formula  space group  method  volume [Å³ per atom]
HfFePtAl  F-43m  PBEsol  15